Computed values

## Pd2GeSi in Pmn21
PET-OMAD-S (machine-learned potential) results
bulk modulus: 147 GPa

## monoclinic Si4GeSn3 in P2
GFN1-xTB (tight binding) results
remark: doubtful: this method may have relaxed the cell to another structure than the given one
bulk modulus: 69 GPa